- Al₃B₂As₅ (Imm2): rVV10 calculated band gap E_g 0.7 eV